Within HSE06, a regular Si-Si bond with added H and OH near the interface of SiO2 on Si0.5Ge0.5(001) strained to Si (located in Si₀.₅Ge₀.₅, interface 1 at a distance of 1.6 Å) (remark: one site in one model; one charge is only metastable; a lower structure may be missing; its depth differs with its charge; this method missed its lab check) is found to have a (+2/0) charge transition level above the VBM of Si₀.₅Ge₀.₅ of -0.54 eV.